Simulation summary

Calculations on diffusion of the O interstitial or interstitialcy along the Σ13 (510)[001] symmetric tilt grain boundary in rock-salt TiN with r2SCAN (remark: not checked against measurements) yield a defect segregation energy with respect to bulk TiN (negative = bound) of -6.13 eV.